Computed values

1. Ra2HfSe2S2 in I4/mmm: r2SCAN+rVV10 field gradient Vzz (Se) 2.59 ×10²¹ V/m², field gradient's asymmetry (Se) 0.00, field gradient Vzz (S) 1.67 ×10²¹ V/m², field gradient's asymmetry (S) 0.43, quadrupole coupling size (S) 2.81 MHz, highest NQR line (S) 1.44 MHz
2. LiFeAlF6 in P42nm: r2SCAN+U field gradient Vzz (Al) 0.56 ×10²¹ V/m², field gradient's asymmetry (Al) 0.63, quadrupole coupling size (Al) 1.98 MHz, highest NQR line (Al) 0.556 MHz